{"compound": "AgNpO4", "space_group": "P21/c", "method": "r²SCAN shifted to the HSE06 gap + spin-orbit coupling", "refractive index at 589 nm at 23° to the c axis": 2.50, "index of refraction along b at a wavelength of 589 nm": 2.69, "refractive index for 589 nm light polarised at an angle of 41° to the a-axis": 3.56}
{"compound": "La₃Al₄Ge₂", "space_group": "C2/m", "method": "r2SCAN", "ρλ along the worst axis [×10⁻¹⁶ Ω m²]": 39.6}
{"compound": "NiTiTe2", "space_group": "Cmce", "method": "r²SCAN+rVV10", "bare plasma frequency ωpl [eV]": 1.83, "root-mean-square Fermi velocity [×10⁵ m/s]": 3.53, "ρ0λ product [×10⁻¹⁶ Ω m²]": 54.8, "smallest intraband plasma frequency [eV]": 0.94, "highest plasma frequency ωp in any direction [eV]": 2.44, "product of resistivity and electron mean free path along the most favourable axis [×10⁻¹⁶ Ω m²]": 32.8}
{"compound": "PdF₂", "space_group": "P2₁/c", "method": "r²SCAN+rVV10 shifted to the HSE06 gap", "589 nm index of refraction with vibration direction approximately normal to (100)": 2.01, "index of refraction along b at a wavelength of 589 nm": 2.18, "refractive index at 589 nm at 9° to the c axis": 2.35}
{"compound": "KAuPuS3", "space_group": "Cmcm", "method": "r²SCAN+rVV10", "mean atomic volume [Å^3/atom]": 24}
{"compound": "NbVNi", "space_group": "Imma", "method": "r2SCAN", "imaginary dielectric function ε2 (interband only) at 0.5 eV": 107, "imaginary dielectric function ε2 (interband only) at 0.75 eV": 67, "imaginary dielectric function ε2 (interband only) at 1 eV": 53, "imaginary dielectric function ε2 (interband only) at 1.25 eV": 47, "imaginary dielectric function ε2 (interband only) at 1.5 eV": 38, "imaginary dielectric function ε2 (interband only) at 2 eV": 28}
{"compound": "CsNb3SBr7", "space_group": "P21/c", "method": "r²SCAN+rVV10", "first-neighbor distance r(Nb–S) [angstrom]": 2.37, "first-neighbor distance r(Nb–Br) [angstrom]": 2.58, "first-neighbor distance r(Cs–Br) [angstrom]": 3.55}
{"compound": "Mn₂NiPd₅", "space_group": "I4/mmm", "method": "r2SCAN", "bare plasma frequency ωpl [eV]": 5.72, "root-mean-square Fermi velocity [×10⁵ m/s]": 5.24, "ρ0λ product [×10⁻¹⁶ Ω m²]": 9.70, "smallest intraband plasma frequency [eV]": 5.69, "highest plasma frequency ωp in any direction [eV]": 5.78, "product of resistivity and electron mean free path along the most favourable axis [×10⁻¹⁶ Ω m²]": 9.24}
{"compound": "Zr6BSb2", "space_group": "P-62m", "method": "r2SCAN", "first-neighbor distance r(Zr–B) [angstrom]": 2.56, "first-neighbor distance r(Zr–Sb) [angstrom]": 2.98}
{"compound": "PdF₄", "space_group": "Cmce", "method": "HSE06", "calculated band gap [eV]": 1.0}
{"compound": "CaNi₂Zn₃", "space_group": "P6/mmm", "method": "r2SCAN", "heat of formation [eV atom⁻¹]": -0.3}
{"compound": "Sr₂YRh₄Sn₃", "space_group": "P4̄m2", "method": "r2SCAN", "ε1 at 633 nm": 2.7, "imaginary part of the relative permittivity at 633 nm": 16}
{"compound": "MnPdRhO6", "space_group": "P-31c", "method": "r2SCAN", "heat of formation [eV atom⁻¹]": -1.0}
{"compound": "YZn₃", "space_group": "Pnma", "method": "r2SCAN", "elastic constant C11 [GPa]": 109, "elastic constant C12 [GPa]": 60.0, "elastic constant C13 [GPa]": 62.9, "elastic constant C22 [GPa]": 150, "elastic constant C23 [GPa]": 43.3, "elastic constant C33 [GPa]": 137}
{"compound": "CaYPt2", "space_group": "Amm2", "method": "r2SCAN", "mean Bader effective charge QB of Ca [e]": 1.38, "mean Bader effective charge QB of Y [e]": 1.77, "mean Bader effective charge QB of Pt [e]": -1.57}
{"compound": "Ti₅WPd₄", "space_group": "P4/mmm", "method": "r2SCAN", "total DOS at the Fermi energy calculated with SOC [per eV per atom]": 0.90}